Simulation summary

formula & space group & case & theory & remark & result \\
\hline
4H-CSi & P6₃mc, No. 186 & S atom occupying a C lattice site neighboring a C monovacancy, 4H polytype, charge +2, Cs symmetry, atom: the defect's S, with 4 Si as neighbours & RPBE at r2SCAN's lattice & - & largest wavenumber from the one-atom partial Hessian (rest of the lattice frozen) 397 cm-1 \\
hexagonal La₂O₃ & - & Si atom occupying a La lattice site neighboring an O interstitial, charge -1, at a 4-fold site of O, C1 but nearly Cs symmetry, atom: the defect's Si, with 4 O as neighbours & DFT (r2SCAN) & the structure may be metastable in r2SCAN & largest wavenumber from the one-atom partial Hessian (rest of the lattice frozen) 648 cm-1; Einstein-oscillator wavenumber ν̃_E for one atom vibrating along its second-stiffest axis in an otherwise rigid lattice 596 cm-1; Einstein wavenumber along the softest principal axis (all other atoms fixed) 591 cm-1 \\